According to HISS, a C dangling bond (backed by three Si) with added F near the interface of Al2O3 on 4H-SiC(0001) (1.0 Å into the 4H-SiC from interface 2, the C face, (000-1), of 4H-SiC against Al2O3) (remark: one site in one model; shallow levels aren't counted; a lower structure may be missing; the passivant doesn't stay bonded at the defect; the defect moves or rebonds away from this site) has a favored charge state with the Fermi energy at the 4H-SiC VBM of 0.00 e and an equilibrium charge state at E$_{F}$ = E$_{C}$ in 4H-SiC of -2 e.
At the LAK + Boltzmann transport with a constant relaxation time level, InPtLa (space group P-62m) (r²SCAN geometry) (remark: the same calculation in r2SCAN missed its lab check on Hall coefficients for a constant mean free path) shows a weak-field ordinary Hall coefficient at 295 K with the magnetic field along the a axis of 2.29 ×10⁻¹⁰ m³/C, a 295 K low-field ordinary Hall coefficient (B along c, electrons negative, holes positive) of 12.0 ×10⁻¹⁰ m³/C and an orientation-averaged normal Hall coefficient at 295 K (low field, negative for n-type conduction) of 5.53 ×10⁻¹⁰ m³/C.
At the HSE06-D3(BJ)//r2SCAN+rVV10 level, the etch step (*N)3Si(NH2) + HF(g) + NH3(g) → (*N)3SiF + NH3(g) + NH3(g) (HF replacing NH2, with NH3 as the proton's relay) on β-Si$_{3}$N$_{4}$(10-10) surface with 4.5 NH$_{2}$ groups and 4.5 NH groups per nm² (cell area 1.32 nm²) shows a theoretical HOMO–LUMO gap of the thin slab before the step, including surface states of 4.67 eV, a highest occupied level of the slab relative to the vacuum level before reaction of -5.52 eV, a lowest unoccupied level of the slab relative to the vacuum level before reaction of -0.85 eV, a theoretical thin-slab E$_{gap}$ incl. surface states after reaction and desorption of any volatile product of 4.77 eV, a vacuum-aligned highest occupied level of the product slab, free of gaseous products of -5.61 eV and a lowest unoccupied eigenvalue of the reacted slab, referenced to the vacuum level, with no gas-phase products present of -0.85 eV.
At the r2SCAN level, O vacancy in the vicinity of the a-SiO$_{2}$/a-Hf$_{0.5}$Zr$_{0.5}$O$_{2}$ interface (at a depth of 2.7 Å in amorphous Hf$_{0.5}$Zr$_{0.5}$O$_{2}$ from interface 1, with 2 Hf and 1 Zr nearest neighbors, E$_{F}$ = E$_{VBM}$ of a-Hf$_{0.5}$Zr$_{0.5}$O$_{2}$, relative to molecular O$_{2}$) (remark: one site in one model; includes a wider rearrangement of the stack; not converged with the cell's size; a lower structure may be missing; not checked against measurements) shows a defect formation energy in charge state +2 of -0.99 eV.
At the rev-vdW-DF2//r2SCAN+rVV10 level, the reaction O-H* + MoO2Cl2 → O-MoO2Cl* + HCl at a full inhibitor layer of bis(dimethylamino)dimethylsilane (bound by SiMe2(NMe2)2 + H* → SiC4H12N* + C2H7N; 3.1 per nm²) on a-Ta$_{2}$O$_{5}$ with a surface OH coverage of 4.7 per nm² (surface cell area 1.27 nm²) (remark: not checked against measurements; one patch of a glass that a learned potential made; the separated products may be too high; the slab has a lower form) shows a ΔE$_{rxn}$ (separated reactants → separated products) of 0.61 eV.
According to CCSD(T)//ωB97X-D3(BJ), the gas-phase dissociative ionization e⁻ + Te(SiMe3)Cl → TeCl + SiMe3⁺ + 2 e⁻ (remark: not checked against measurements) has a thermochemical threshold at 0 K of 9.10 eV.
According to RPBE, Ta at the coincidence-lattice interface of Ru(0001) on Ti(0001) (area per solute 1.01 nm², surface cell ratio 16:13, relative rotation 13.9°, residual Ti strain 2.2% / 2.2%) (remark: the same calculation in r2SCAN missed its lab check; an idealized interface, with no sites tried inside the Ti; the conductor would break within itself first) has an effect of solute on work of separation, per solute atom, Rice-Wang (positive = cohesion-enhancing, negative = embrittling), Ti-side fracture surface carrying the solute of 2.94 eV.
According to r2SCAN+rVV10, the reaction SnCl2(g) + H* → SnHCl2* (insertion in a surface bond) at a surface Ge atom next to Ge on hydrogen-covered Si(001) with a (2×1) reconstruction (cell area 2.36 nm²) (remark: its k-points omit Γ, so the gap may be too wide) has a highest occupied level of the slab relative to the vacuum level before the reaction of -5.38 eV and a slab LUMO energy relative to vacuum before the reaction step of -3.39 eV.
At the a mean-field microkinetic model on RPBE//rev-vdW-DF2 (worse than guessing on published processes) level, three-step thermal ALD of IrAl from successive exposures of Al/Ir-terminated IrAl(110) to [Ir(acac)(CO)$_{2}$], Al(CH$_{3}$)$_{2}$Cl and H$_{2}$ (doses: 10 Pa for 2 s then 100 Pa for 10 s then 100 Pa for 10 s, with 5 s purges, acac: acetylacetonate) (remark: this model missed its lab check; growth from the precursor alone may be false; the model has no sink for the precursor's carbon, so any that stays limits growth; no sign that the precursor is stable; some by-products' volatility is assumed) shows a high-temperature end of the ALD window for a scan from 50 to 400 °C of 400 °C.
According to ωB97M-V//ωB97X-D3(BJ), the gas-phase dissociation SiF2(OSiMe3) → SiF(OSiMe3) + F (remark: not checked against measurements) has a ΔE$_{diss}$(0 K) of 4.37 eV.
At the HSE06 level, F on O's site in amorphous In-Ga-Zn oxide (In:Ga:Zn = 3:2:1) (at an O site originally bonded to Ga at 1.98 Å, Ga at 2.11 Å, In at 2.12 Å, In at 2.19 Å) (remark: a learned potential made the glass; not checked against measurements; one site in one model) shows a reaction energy ΔE for V_O (charge 0) + ½F$_{2}$ → filled site (charge +1) with E$_{F}$ at the conduction band minimum (negative if favourable) of -4.26 eV and a reaction energy ΔE for V_O (charge +2) + ½F$_{2}$ → filled site (charge +1) with E$_{F}$ at the conduction band minimum (negative if favourable) of -4.38 eV.
At the scalar-relativistic PBE0 level, an isolated neutral K–Se atom pair (pair energy minus the sum of the isolated-atom energies, lowest state found) (remark: not checked against measurements) shows an interaction potential at an internuclear distance of 0.2 Å of 11797.9 eV, an interaction potential at an internuclear distance of 0.25 Å of 7202.0 eV, an interaction potential at an internuclear distance of 0.3 Å of 4677.7 eV, an interaction potential at an internuclear distance of 0.35 Å of 3215.5 eV, an interaction potential at an internuclear distance of 0.4 Å of 2315.2 eV and an interaction potential at an internuclear distance of 0.45 Å of 1686.5 eV.
According to scalar-relativistic ωB97M-V, an isolated neutral Fe–As atom pair (pair energy minus the sum of the isolated-atom energies, lowest state found) (remark: not checked against measurements) has an interaction potential at an internuclear distance of 1.2 Å of 38.84 eV, an interaction potential at an internuclear distance of 1.3 Å of 23.96 eV, an interaction potential at an internuclear distance of 1.4 Å of 14.32 eV, an interaction potential at an internuclear distance of 1.5 Å of 8.253 eV, an interaction potential at an internuclear distance of 1.6 Å of 4.437 eV and an interaction potential at an internuclear distance of 1.8 Å of 0.524 eV.
At the LAK on r2SCAN geometries level, a Zn atom (bonded to 3 O; 3.20 Å from the defect) at interstitial H (charge -1; as H on metal; nearest metals In at 1.8 Å, Zn at 2.0 Å, Zn at 2.5 Å, Ga at 3.2 Å and Zn at 3.2 Å) in InGaZnO$_{4}$ quenched into the amorphous state at 270 K ps⁻¹ (remark: such values missed their lab check; a learned potential made the glass; usually not the lowest form at this charge; includes a lasting rearrangement of the glass) shows a ⁶⁷Zn quadrupole coupling constant (C_Q) of 47.4 MHz.
At the scalar-relativistic MP2 level, an isolated pair of neutral F and Te atoms (lowest electronic state found, relative to the separate atoms) (remark: not checked against measurements) shows an interaction potential at an internuclear distance of 0.5 Å of 926.1 eV, an interaction potential at an internuclear distance of 0.6 Å of 523.1 eV, an interaction potential at an internuclear distance of 0.7 Å of 315.1 eV, an interaction potential at an internuclear distance of 0.8 Å of 198.3 eV, an interaction potential at an internuclear distance of 0.9 Å of 124.5 eV and an interaction potential at an internuclear distance of 1 Å of 74.71 eV.
According to r2SCAN, an O atom (bonded to 1 In and 3 Zn; 3.93 Å from the defect) at interstitial H (charge -1; as H on metal; nearest metals In at 1.8 Å, Ga at 2.7 Å, Ga at 2.7 Å, Zn at 2.8 Å and Zn at 2.9 Å) in a-InGaZnO (In:Ga:Zn = 1:3:2) (remark: not checked against measurements; a learned potential made the glass; usually not the lowest form at this charge; without the cell's charged background, about 0.2 eV higher per unit of positive charge; with the core hole its sign may differ) has an initial-state O 1s core-level binding energy shift relative to the O average in the defect-free film of -0.40 eV and an initial-state chemical shift of the O 1s XPS binding energy from the same atom's defect-free value of -0.27 eV.
According to PBEsol, Mo_5 cluster on monolayer WSe$_{2}$ (unreacted adsorbed state) (remark: the same calculation in r2SCAN+rVV10 missed its lab check) has an energy of the heaped or upright form less the flat-lying form of -1.77 eV.
At the RPBE on rescaled r2SCAN geometries level, a free-standing 0.21 nm thick (100) film of Cu3Al (space group Pmmn) (with the a axis shorter than b, 1 atomic layer, 300 K, current along [001]) (remark: not checked against measurements) shows a Sharvin conductance per width G$_{Sh}$/W at a Fermi-level offset of -0.2 eV of 3.60 G₀/nm, a Sharvin conductance per width G$_{Sh}$/W at a Fermi-level offset of -0.1 eV of 3.82 G₀/nm, a Sharvin conductance per width G$_{Sh}$/W at a Fermi-level offset of +0.1 eV of 4.06 G₀/nm and a Sharvin conductance per width G$_{Sh}$/W at a Fermi-level offset of +0.2 eV of 4.20 G₀/nm.
According to rev-vdW-DF2//r2SCAN+rVV10, the reaction Ge2H6 → GeH3* + GeH3* on Ge(100)-(2×1), with one H on each dimer atom (1.28 nm² cell) (remark: r2SCAN+rVV10 missed its lab check on barriers) has an energy barrier with respect to the adsorbed state of 2.22 eV and an energy of the transition state with respect to the separated reactants of 1.88 eV.
According to r2SCAN, a C–Sb defect pair (C$_{i}$–Sb$_{Si}$) in Si (charge +1, Cs symmetry, local vibrational mode: the highest of 3) has a change in harmonic wavenumber when the defect's carbon-12 atom is replaced by carbon-13 of -31.2 cm^-1 and a harmonic frequency shift on substituting ³⁰Si for ²⁸Si at a neighboring site 1.77 Å from the defect C atom of -3.7 cm^-1.
According to r2SCAN, Co interstitial in amorphous SiOCN with an H content of 11% (in charge state +1, mean value across supercells) (remark: the glass is a bond-switching model) has a Bader net charge q$_{B}$ of Co at the initial site of the migration path of 0.71 e, a net magnetic moment (spin) before the hop of 2 μ_B, a closest-atom distance from Co at the starting site for migration of 2.03 angstrom and a strain energy of the glass in the initial state of migration of 0.93 eV.
At the r2SCAN level, a Li–Ca defect pair (Li$_{Ga}$–Ca$_{Ga}$) in GaN (charge -2, Cs symmetry, local vibrational mode: the 3rd highest of 5 found about its light atoms, in a phonon gap) (remark: the defect has a further local mode, which wasn't calculated; further local modes may be missing) shows a polar angle θ of the displacement relative to c (defect Li) of 67 degrees.
At the ωB97M-V/SMD//B3LYP-D4 level, the aqueous cleavage of the Si-B bond of Si(OH)3-BH3⁻ (a cluster model of boron-doped silicon) by OH⁻ (3 extra explicit H2O, [etchant] = 1 M, dissociative mechanism) (remark: this method missed its lab check; continuum solvation is poor at so high a charge) shows a largest free energy barrier at 25 °C measured from the reactants or any preceding minimum of 138.3 kJ mol⁻¹, a log₁₀(k$_{TST}$/s⁻¹) per bond (25 °C, [etchant] = 1 M) of -11.4 and a log_10 of the per-bond second-order Eyring rate constant (M⁻¹ s⁻¹) at 25 °C in the dilute limit of -11.4.
At the rev-vdW-DF2//r2SCAN+rVV10 level, the reaction [C2H5S]* + Hf(NMe2)4 → NMe2* + [C2H5S]Hf(NMe2)3 (Hf(NMe2)4 = tetrakis(dimethylamido)hafnium) at a full inhibitor layer of diethyl sulfide (bound by Et2S → C2H5S* + C2H5*; 2.5 per nm²) on bare (0001) face of ruthenium (surface cell area 1.57 nm²) (remark: not checked against measurements) shows a ΔE$_{rxn}$ (separated reactants → separated products) of 1.98 eV.
According to CCSD(T)//PBE0-D3(BJ), the gas-phase reaction ZrF4(NH3) → ZrF4 + NH3 (remark: not checked against measurements) has a ΔH$_{diss}$(298 K) of the bond of 95.5 kJ mol⁻¹.
At the TASK level, an O vacancy near the interface of amorphous Al2O3 on amorphous InGaZnO4 (6.4 Å into the amorphous InGaZnO4 from interface 1, at a site bonded to 2 In + 2 Zn) (remark: one site in one model; shallow levels aren't counted; the defect moves or rebonds away from this site; a lower structure may be missing) shows a lowest-formation-energy charge state with the Fermi level at the valence band edge of amorphous InGaZnO$_{4}$ of 2 e and a stable charge state with the Fermi level at the conduction band minimum of a-InGaZnO$_{4}$ of 0.00 e.
According to PBE0-D3(BJ), the gas-phase reaction Sn(tBu)(NMe2)3 + NH3 → Sn(NH2)(NMe2)3 + isobutane (remark: not checked against measurements) has a reaction enthalpy at 298 K of -23.1 kJ mol⁻¹ and a ΔS of reaction at T = 298 K and p = 1 bar of 27 J/(mol K).
At the r2SCAN+rVV10 level, the reaction Si-N + NH3 → Si-NH2 + H-N of one molecule with one Si-N bond in silicon-rich amorphous SiN:H containing 13 at.% hydrogen (modeled as Si$_{52}$N$_{56}$H$_{16}$) (one bond picked for low E$_{TS}$, r = 1.78 Å, attacked Si coordination: 3 N + 1 Si, leaving N coordination: 3 Si at 103°/113° to the bond) (remark: not checked against measurements; the glass is a bond-switching model) shows a pre-reaction complex (PRC) formation energy from the free gas molecule and the empty glass host of -0.96 eV.
At the ωB97X-D3(BJ) level, the transition state of the gas-phase oxidative addition CoCp(CO) + CH3OH → CoH(CH3O)Cp(CO) (on the singlet surface) shows an imag. freq. (abs. value) of 1112 cm^-1 and a Hirshfeld charge of the first reactant fragment of 0.14 e.
At the HSE06-D3//r2SCAN+rVV10 level, EtSH adsorbed on bare β-Ga2O3(010) (molecular adsorption, coverage 0.73 nm⁻²) (remark: not checked against measurements; the surface is metastable, as it has a lower form; at best metastable, as a reacted form is lower in r2SCAN+rVV10) shows a ΔE$_{ads}$ (negative means binding) of -1.68 eV.
According to r2SCAN, a Zn atom (bonded to 5 O; to 4 O without the defect; 3.55 Å from the defect) at an O vacancy (charge 0; the missing O was bonded to 4 Zn; nearest metals Zn at 1.7 Å, Zn at 1.9 Å, Zn at 2.1 Å, Zn at 2.8 Å and Zn at 2.9 Å) in indium zinc oxide (amorphous, 1 In per 5 Zn) (remark: not checked against measurements; a learned potential made the glass; it may ionize in a larger cell; with the core hole its sign may differ) has an initial-state Zn 1s core-level binding energy shift relative to the Zn average in the defect-free film of -0.18 eV and an initial-state chemical shift of the Zn 1s XPS binding energy from the same atom's defect-free value of -0.06 eV.
According to transition-state theory with Eckart tunneling on PBE0-D3(BJ)//ωB97X-D3(BJ), the gas-phase silylation Rh(cod)Cp + SiH4 → Rh(SiH3)(cod) + CpH (cod: 1,5-cyclooctadiene) (remark: not checked against measurements; one step's saddle wasn't found in DFT) has a log10 k at 100 °C (high-pressure limit, k in cm³ molecule⁻¹ s⁻¹) of -31.1, a log10 k at 200 °C (high-pressure limit, k in cm³ molecule⁻¹ s⁻¹) of -27.2, a log10 k at 300 °C (high-pressure limit, k in cm³ molecule⁻¹ s⁻¹) of -24.7 and a log10 k at 400 °C (high-pressure limit, k in cm³ molecule⁻¹ s⁻¹) of -22.8.